At the r2SCAN level, DyCu3Ga2 (space group P6/mmm) shows a Drude plasma frequency of 5.23 eV, an rms Fermi velocity ⟨v_F²⟩^(1/2) of 6.38 ×10⁵ m/s, a resistivity–mean free path product (ρλ) of 12.1 ×10⁻¹⁶ Ω m², a minimum plasma frequency of 5.01 eV, a maximum plasma energy ħω_p of 5.66 eV and a ρλ along the most favorable axis of 11.3 ×10⁻¹⁶ Ω m².

According to r2SCAN, ZrTi3 (space group Cmcm) has a Drude plasma frequency of 3.49 eV, an rms Fermi velocity ⟨v_F²⟩^(1/2) of 3.28 ×10⁵ m/s, a resistivity–mean free path product (ρλ) of 14.0 ×10⁻¹⁶ Ω m², a minimum plasma frequency of 3.39 eV, a maximum plasma energy ħω_p of 3.61 eV and a ρλ along the most favorable axis of 12.1 ×10⁻¹⁶ Ω m².

At the r2SCAN level, GaAu5Pd2 (space group #55) shows a Drude plasma frequency of 5.07 eV, an rms Fermi velocity ⟨v_F²⟩^(1/2) of 7.96 ×10⁵ m/s, a resistivity–mean free path product (ρλ) of 16.6 ×10⁻¹⁶ Ω m², a minimum plasma frequency of 4.52 eV, a maximum plasma energy ħω_p of 5.79 eV and a ρλ along the most favorable axis of 13.1 ×10⁻¹⁶ Ω m².

At the r2SCAN level, Ba3Mg2Zn3 (space group Cmcm) shows a Drude plasma frequency of 2.86 eV, an rms Fermi velocity ⟨v_F²⟩^(1/2) of 4.10 ×10⁵ m/s, a resistivity–mean free path product (ρλ) of 26.1 ×10⁻¹⁶ Ω m², a minimum plasma frequency of 2.07 eV, a maximum plasma energy ħω_p of 3.76 eV and a ρλ along the most favorable axis of 15.4 ×10⁻¹⁶ Ω m².